Simulation summary

Ti2CrH2 (I4/mmm) / OFR2 / electronic density of states near the Fermi level (within about 0.2 eV): 0.639 states/eV per atom
B2 Nb4 Sn1 Te1 (P-6m2, No. 187), +1.2% uniaxial strain along [11-20] / r2SCAN meta-GGA / electronic density of states near the Fermi level (within about 0.2 eV): 0.377 states/eV per atom / total energy per atom referenced to zero strain: 1.344 meV per atom / uniaxial stress (tension positive): 2.167 GPa